DFT results

r2SCAN ΔSCF on r2SCAN+rVV10 geometries gives a surface Mo atom (bonded to 2 O, H and 10 Mo; 1.1 Å below the adsorbate-free surface's top heavy atom) beside reacted GeH4 (split into GeH3 (on Mo) and H (on Mo)) on O-covered Mo(110) (0.50 ML, threefold sites, 2×1) (coverage 0.89 × 10¹⁴ cm⁻²) (remark: its lab check passed, but had no case like this; other products may be lower) a Mo 3d5/2 binding energy (referenced to the Fermi level, calibrated to one measured line) of 228.30 eV, a Mo 3d5/2 core-level shift with respect to the substrate line of 0.41 eV, an initial-state component of the Mo 3d5/2 binding energy shift with respect to the substrate line of 0.51 eV and a relaxation contribution to the Mo 3d5/2 chemical shift with respect to the substrate peak of -0.10 eV.